Simulation summary

Calculations on the band of the O-H stretch of hydrogen-bonded OH bonded to Hf and Si (one mode per cell) at the reacting site before the step O-HfCl3* + O → O-HfOCl2* + Cl (earlier: HfCl4 binds at O-H and loses Cl as HCl) on low-cristobalite SiO2(101) (single-silanol coverage: 4.9 nm⁻²) (in-plane cell area of 1.6 nm²) with PBEsol (remark: such values missed their lab check in r2SCAN+rVV10) yield a harmonic wavenumber of 3267 cm-1.